{"compound": "Sr8Rh2P", "space_group": "C2/m", "method": "DFT (r2SCAN)", "C46 [GPa]": 3.2}
{"compound": "MoO(SO4)", "space_group": "P-1", "method": "r2SCAN+U", "C44 [GPa]": 69.8, "C55 [GPa]": 79.6, "C66 [GPa]": 63.3, "C14 [GPa]": -23.0, "C15 [GPa]": 13.7, "C16 [GPa]": -48.5}
{"compound": "Ti2Ir3In", "space_group": "P4/mmm", "method": "DFT (r2SCAN)", "titanium 3d occupation number per atom": 2.8, "centroid of the occupied Ti 3d PDOS (EF = 0) [eV]": -3.16, "iridium 5d occupation number per atom": 8.0, "centroid of the occupied Ir 5d PDOS (EF = 0) [eV]": -3.45, "indium 5s occupation number per atom": 1.0, "centroid of the occupied In 5s PDOS (EF = 0) [eV]": -7.20}
{"compound": "YCuPH", "space_group": "P4/nmm", "method": "DFT (r2SCAN)", "ωp [eV]": 0.55, "RMS Fermi velocity [×10⁵ m/s]": 2.23, "λ × ρ0 [×10⁻¹⁶ Ω m²]": 417, "minimum plasma energy ħω_p [eV]": 0.30, "ωp,max [eV]": 0.64, "product of resistivity and electron mean free path along the most favourable axis [×10⁻¹⁶ Ω m²]": 315}
{"compound": "BaIn6", "space_group": "Cmcm", "method": "DFT (r2SCAN)", "mean Bader basin volume V_Bader of Ba [Å3]": 29.4, "mean Bader basin volume V_Bader of In [Å3]": 30.2}
{"compound": "HI3O8", "space_group": "P21/c", "experimental value": "formation enthalpy -385.8 kJ/mol (298 K)", "method": "r2SCAN+rVV10", "formation energy from the elements [eV per atom]": -0.4}
{"compound": "Sr7LaFe8O24", "space_group": "Pm-3m", "method": "r2SCAN+U", "average volume per atom [Å3/atom]": 12}
{"compound": "Ca2Pt2Sn", "space_group": "Immm", "method": "DFT (r2SCAN)", "formation energy from the elements [eV per atom]": -1.0}
{"compound": "Ta3Mo5", "space_group": "Immm", "method": "DFT (r2SCAN)", "bulk resistivity times mean free path along the axis where the product is largest [×10⁻¹⁶ Ω m²]": 13.6}
{"compound": "Y5RhSe4", "space_group": "I4/mmm", "method": "DFT (r2SCAN)", "yttrium 4d occupation number per atom": 2.1, "rhodium 4d occupation number per atom": 8.5, "centroid of the occupied Rh 4d PDOS (EF = 0) [eV]": -2.64, "selenium 4p occupation number per atom": 4.6, "centroid of the occupied Se 4p PDOS (EF = 0) [eV]": -4.89}
{"compound": "C6H6Br2Cl2CuN4", "space_group": "P21/c", "method": "r2SCAN+rVV10", "magnetization M [μ_B/atom]": 0.0}
{"compound": "CrAlP", "space_group": "I4mm", "method": "hybrid DFT (HSE06)", "computed band gap [eV]": 0.6}
{"compound": "La2Rh3PdP4", "space_group": "P-4m2", "method": "DFT (r2SCAN)", "bulk modulus −V(∂P/∂V) [GPa]": 153}
{"compound": "Sc3Zn3Al", "space_group": "Imm2", "method": "DFT (r2SCAN)", "ωp [eV]": 3.86, "RMS Fermi velocity [×10⁵ m/s]": 4.16, "λ × ρ0 [×10⁻¹⁶ Ω m²]": 14.8, "minimum plasma energy ħω_p [eV]": 2.87, "ωp,max [eV]": 4.92, "product of resistivity and electron mean free path along the most favourable axis [×10⁻¹⁶ Ω m²]": 9.65}
{"compound": "LaYNi3", "space_group": "Cmcm", "method": "DFT (r2SCAN)", "average net Bader charge per La atom [e]": 1.40, "average net Bader charge per Y atom [e]": 1.51, "average net Bader charge per Ni atom [e]": -0.97}
{"compound": "In2Ru2O7", "space_group": "Fd-3m", "method": "DFT (r2SCAN)", "me* [m0]": 2.90}
{"compound": "BaPt4Zn6", "space_group": "P-6m2", "method": "DFT (r2SCAN)", "real dielectric function ε1(633 nm)": -12, "imaginary dielectric function ε2(633 nm)": 19}
{"compound": "BaSrSb3", "space_group": "Pnna", "method": "r2SCAN+rVV10", "formation energy from the elements [eV per atom]": -1.0}
{"compound": "rubidium tellurite (Rb2TeO3)", "space_group": "C2/m", "method": "DFT (r2SCAN)", "formation energy relative to the convex hull [meV per atom]": 11, "crystal binding energy relative to isolated atoms [eV per atom]": 3.65, "theoretical density [g cm⁻³]": 4.10, "E_form (SOC) [eV per atom]": -1.593}
{"compound": "Hf3Zr2Al", "space_group": "Cmmm", "method": "DFT (r2SCAN)", "real dielectric function ε1(633 nm)": -4.6, "imaginary dielectric function ε2(633 nm)": 20}
{"compound": "MnZn2Ge", "space_group": "P4/mmm", "method": "r2SCAN + SOC", "anisotropy constant K [MJ/m³]": 0.16, "magneto-crystalline anisotropy energy E_MCA [meV per magnetic atom]": 0.057}
{"compound": "Nb3C2", "space_group": "R-3c", "method": "DFT (r2SCAN)", "perceptual lightness L*": 79, "CIE a*": 1, "b*": 6, "metric chroma C*ab": 6}
{"compound": "Y4N2S3", "space_group": "C2/m", "method": "DFT (r2SCAN)", "yttrium 4d occupation number per atom": 1.6, "occupied Y 4d band centre relative to the VBM [eV]": -2.27, "nitrogen 2p occupation number per atom": 4.1, "occupied N 2p band centre relative to the VBM [eV]": -1.20, "sulfur 3p occupation number per atom": 4.8, "occupied S 3p band centre relative to the VBM [eV]": -2.57}
{"compound": "Zr2RhAl3", "space_group": "R-3m", "method": "DFT (r2SCAN)", "volume-normalised absorption cross-section of a small spherical particle in water over 400–700 nm [μm²/μm³]": 19, "volume-normalised absorption cross-section of a small spherical particle in water over 700–1350 nm [μm²/μm³]": 4.8}